- Sr3Zn2Al4 (P-6m2): r2SCAN meta-GGA L* value 77, color coordinate a* 6, b* coordinate in CIELAB colour space 9, C* 10